DFT results

Ni4LiSb2 in R-3m, no. 166 by MACE-MPA-0 (machine-learned potential) => frequency of the lowest Γ-point optical mode (negative values denote imaginary frequencies) 29.21 cm-1
Co4PtPd2Ni3 in P4mm by PBEsol => frequency of the lowest Γ-point optical mode (negative values denote imaginary frequencies) 57.65 cm-1
GeZrO3 in R3m, no. 160 by MACE-MPA-0 (machine-learned potential) => frequency of the lowest Γ-point optical mode (negative values denote imaginary frequencies) 161.3 cm-1
CrV7 in I4/mmm, no. 139 by MACE-MPA-0 (machine-learned potential) => frequency of the lowest Γ-point optical mode (negative values denote imaginary frequencies) 156.4 cm-1
PtRu3Zr2Si2Ge in Amm2, no. 38 by PET-OMat-S (machine-learned potential) => frequency of the lowest Γ-point optical mode (negative values denote imaginary frequencies) 62.16 cm-1
ScTiNi in Pnma by PBEsol => frequency of the lowest Γ-point optical mode (negative values denote imaginary frequencies) 105.2 cm-1
AlIn4N2Sb3 in Imm2, no. 44 by PBEsol => frequency of the lowest Γ-point optical mode (negative values denote imaginary frequencies) -25.98 cm-1
SnZn3Se3Te in R3m by MACE-MPA-0 (machine-learned potential) => frequency of the lowest Γ-point optical mode (negative values denote imaginary frequencies) 15.37 cm-1
FeSc4SeS2 in P2/m, no. 10 by PBEsol => frequency of the lowest Γ-point optical mode (negative values denote imaginary frequencies) 63.68 cm-1
TiLi2Cl6 in P-31m, no. 162 by PET-OMAD-S+D3(BJ) (machine-learned potential) => frequency of the lowest Γ-point optical mode (negative values denote imaginary frequencies) 90.73 cm-1
TiHfSr3O7 in I4mm, no. 107 by SevenNet-0 (machine-learned potential) => frequency of the lowest Γ-point optical mode (negative values denote imaginary frequencies) -183.2 cm-1
CoPtBa2Sb2 in P-6m2, no. 187 by r2SCAN (remark: doubtful) => frequency of the lowest Γ-point optical mode (negative values denote imaginary frequencies) -284.5 cm-1
Co5Pt in P-62m, no. 189 by PET-OMat-S (machine-learned potential) => frequency of the lowest Γ-point optical mode (negative values denote imaginary frequencies) 142.8 cm-1
C28H26N4S4 in P-1, no. 2 by r²SCAN+D3(BJ) => frequency of the lowest Γ-point optical mode (negative values denote imaginary frequencies) 32.74 cm-1
In5AuY3 in P-62m, no. 189 by MACE-MPA-0 (machine-learned potential) => frequency of the lowest Γ-point optical mode (negative values denote imaginary frequencies) 45.84 cm-1
MoTa2Ti in F-43m, no. 216 by EAM (force field) => frequency of the lowest Γ-point optical mode (negative values denote imaginary frequencies) 138.5 cm-1
AlCr4 in I4/m, no. 87 by HSE06 => frequency of the lowest Γ-point optical mode (negative values denote imaginary frequencies) 248.2 cm-1
ZnCuRhMg in Pmmm, no. 47 by SevenNet-l3i5 (machine-learned potential) => frequency of the lowest Γ-point optical mode (negative values denote imaginary frequencies) 116.3 cm-1
Bi5As4Se in Immm, no. 71 by PET-OMat-S (machine-learned potential) => frequency of the lowest Γ-point optical mode (negative values denote imaginary frequencies) -90.61 cm-1
Hf5Ru3 in P4/mmm by HISS => frequency of the lowest Γ-point optical mode (negative values denote imaginary frequencies) 55.53 cm-1
BiNa3Se4 in Cmmm, no. 65 by PET-OMAD-S (machine-learned potential) => frequency of the lowest Γ-point optical mode (negative values denote imaginary frequencies) 44.58 cm-1
Zn5Hg in P-62m, no. 189 by PET-OMat-S (machine-learned potential) => frequency of the lowest Γ-point optical mode (negative values denote imaginary frequencies) 55.65 cm-1
Y2Cu4As5 in I4/mmm by PET-OMAD-S (machine-learned potential) => frequency of the lowest Γ-point optical mode (negative values denote imaginary frequencies) 50.19 cm-1
Bi2ThLi2 in P-3m1, no. 164 by PBEsol => frequency of the lowest Γ-point optical mode (negative values denote imaginary frequencies) 68.86 cm-1